Calculated properties

Compound & Case & Functional & Remark & ΔE‡ from the separately adsorbed reactants [eV] \\
\hline
reaction of an adsorbed fluorine atom with NH3* to produce surface-bound NH2 and HF species on the Si-terminated C49-TiSi2(021) facet (unit cell with a < c < b) & - & rev-vdW-DF2 & this method missed its lab check & 0.93 \\
the reaction NbCl5* + SiH3* → NbCl4* + SiH3Cl* on Si-terminated NbSi2(10-12) & - & RPBE//rev-vdW-DF2 & only an estimate, as no saddle converged; further bonds break past the saddle & 1.58 \\
adsorbate reaction NH* + O* ⟶ OH* + N* on the (10-11) surface of ruthenium & - & RPBE//rev-vdW-DF2 & - & 1.44 \\
reaction Ru(Me-amd)2(CO)2* + H* → Ru(Me-amd)(CO)2* + HMe-amd* on Ru/Si-terminated CsCl-type RuSi(110) & HMe-amd: N,N'-dimethylacetamidine, Me-amd: N,N'-dimethylacetamidinate & r2SCAN+rVV10//rev-vdW-DF2 & the same calculation in rev-vdW-DF2 missed its lab check; the saddle is only one stage's, and another may be higher; DFT didn't follow the whole path & 0.46 \\
reaction Ni(tmeda)Cl2* + Al* → Ni(tmeda)Cl* + AlCl* on Al/Ni-terminated NiAl(110) & tmeda: tetramethylethylenediamine & rev-vdW-DF2 & this method missed its lab check & 0.13 \\
reaction Ni(dmap)2* + H* → Ni(dmap)* + Hdmap* on Si-terminated NiSi2(111) & Hdmap: 1-dimethylamino-2-propanol, dmap: 1-dimethylamino-2-propoxide & r2SCAN+rVV10//rev-vdW-DF2 & the same calculation in rev-vdW-DF2 missed its lab check; the path may rise further; only an estimate, as no saddle converged & 1.56 \\
the reaction H2* + Cl* → HCl* + H* on Ir(111) & - & rev-vdW-DF2 & this method missed its lab check; only an estimate, as no saddle converged & 0.24 \\
adsorbate reaction BF* + H* ⟶ HF* + B* on the (111) surface of rhodium & - & r2SCAN+rVV10//rev-vdW-DF2 & the same calculation in rev-vdW-DF2 missed its lab check; the slab's lower magnetic state isn't used & 2.57 \\
the reaction Rh(Cp)* + H* → Rh* + CpH* on Al/Rh-terminated RhAl(110) & - & rev-vdW-DF2 & this method missed its lab check; the saddle has no imaginary mode on a rigid slab; the saddle is only one stage's, and another may be higher; DFT didn't follow the whole path & 1.90 \\
MoCl5* + SiH3* → MoCl4* + SiH3Cl* step on the (110) surface of Mo3Si with Si termination & - & r2SCAN+rVV10//rev-vdW-DF2 & the same calculation in rev-vdW-DF2 missed its lab check; close to its periodic image, so may depend on the cell's size & 1.22 \\
the reaction Mo(NH2)I2* + H* → Mo(NH2)I* + HI* on Mo/N-terminated β-Mo2N(001) & - & RPBE//rev-vdW-DF2 & the program warned about an electronic state; the barrier may be far too high, as the path may not begin at the reactant's lowest pose; probably too high; only an estimate, as no saddle converged & 2.33 \\
the reaction Ti(C2H5)I3* + H* → TiI3* + C2H6* on Al-terminated Al3Ti(110) & - & rev-vdW-DF2 & this method missed its lab check & 0.93 \\